formula	space group	method	remark	net magnetization [μB per atom]	observed
cesium silver fluoride CsAgF₅	P4/mmm, No. 123	r²SCAN	-	0.0	-
KAlSbCl₇	R3, No. 146	GGA-PBE	-	0.0	-
lithium thallium selenide Li₅TlSe₃	Cm, No. 8	HSEsol	-	0.0	-
titanium hydride Ti₄H₅	P4̄3m, No. 215	r²SCAN	-	0.0	-
lanthanum chromium oxide LaCrO₄	P6₂22, No. 180	r2SCAN+U	-	0.2	-
SiH₄	P2₁/c, No. 14	r2SCAN+D3	-	0.0	-
titanium boride TiB₂	R3̄m, No. 166	GGA-PBE	-	0.0	-
samarium vanadium oxide SmVO₄	P6₂22, No. 180	r²SCAN	4f moments left out	0.0	-
Li₂Sr₂BN₃	R3̄m, No. 166	r2SCAN+rVV10	-	0.0	-
Na-Pd-Sn compound Na₂Pd₂Sn	P3̄m1, No. 164	r²SCAN	-	0.0	-
Rb3SrTlSn3	Cmc21	r²SCAN	-	0.0	-
NbSbO4	Pnc2	r2SCAN+U	-	0.0	-
Sr₂CuO₂Br	R3̄m, No. 166	r2SCAN+rVV10	-	0.0	-
Bi2O3	P213	r2SCAN+rVV10	-	0.0	-
Mn2TiO4	Fddd	r2SCAN+U	-	0.0	Mn2TiO4 (spinel, Fd-3m): saturation moment per atom 0.071 μB (4.2 K, saturation)
LaU₂Sb₃S₃	P4/nmm, No. 129	r²SCAN	-	0.6	-
Gd₂O₂Br	I4/mmm, No. 139	r2SCAN+rVV10	-	0.0	-
high-temperature V₃O₅	-	r²SCAN	-	0.6	-
sodium copper selenide NaCuSe	P4/nmm, No. 129	GGA-PBE	-	0.0	-
CrWO₄F₂	P1, No. 1	r2SCAN+U	-	0.2	-
manganese iron boride MnFe₂B₃	C2, No. 5	r²SCAN	-	1.1	-
RbGeBr₃	P4/mbm, No. 127	r2SCAN+rVV10	-	0.0	-
sodium cobalt oxide Na₃Co₅O₈	R3̄m, No. 166	r2SCAN+U	-	0.0	-
Ca-Ag-Bi compound CaAgBi	P6₃mc, No. 186	GGA-PBE	-	0.0	-